* Ba3Tl2O5Se (space group P4/mmm, #123): SevenNet-0 (machine-learned potential) lowest ω_opt(Γ) (< 0 if imaginary) -88.74 cm⁻¹